First-principles data

Compound	Case	Method	Remark	Result
vacuum-separated HfO₂ (1̄11) slab containing 5 cation layers and constructed from the monoclinic structure (space group P21/c)	1 O per face in a 44 Å² surface unit cell, each replaced with 2 F	r2SCAN+rVV10	not checked against measurements	mean bond length in cation plane 1 from each surface, averaged over both sides 2.117 angstrom; mean bond length in cation plane 2 from each surface, averaged over both sides 2.126 angstrom; mean bond length in cation plane 3 from each surface, averaged over both sides 2.125 angstrom
free-standing (101)-cut membrane of rutile-structured TiO₂ (P42/mnm) comprising 6 cationic layers	2 by 1 cell, each surface having taken up 3 H₂O for every 50 Å²	r2SCAN+rVV10	not checked against measurements; sensitive to the arrangement of H	mean nearest-neighbor cation–anion distance in cation layer 1 from the face with higher E_vac 1.918 angstrom; mean nearest-neighbor cation–anion distance in cation layer 2 from the face with higher E_vac 1.946 angstrom; mean nearest-neighbor cation–anion distance in cation layer 3 from the face with higher E_vac 1.952 angstrom; mean nearest-neighbor cation–anion distance in cation layer 4 from the face with higher E_vac 1.952 angstrom; mean nearest-neighbor cation–anion distance in cation layer 5 from the face with higher E_vac 1.946 angstrom; mean nearest-neighbor cation–anion distance in cation layer 6 from the face with higher E_vac 1.919 angstrom